Calculated properties

compound; space group; method; V/N [Å^3/atom]
ZrPt7Ge2; I4/mmm; MACE-MPA-0 (machine-learned potential); 16.7